* Bi2Se2S (P-3m1, No. 164): DFT-r2SCAN mean atomic volume 30 Å³ per atom
* K2GaAlSn4 (P21), (301) surface: DFT-r2SCAN E_surf 0.5 J m⁻²